DFT results

elementary step BH₂OC(CH₃)(CHC(CH₃)(O))(ads) → acac(ads) + BH₂(ads) on the Ir(100) surface, acac: acetylacetonate; harmonic transition-state theory on rev-vdW-DF2 (remark: this method missed its lab check on barriers; the barrier may be far too high, as the path may not begin at the reactant's lowest pose; a reactant or product has no intact minimum; further bonds break past the saddle); log10 γ at 300 °C, γ = reaction probability per gas-surface collision 0.0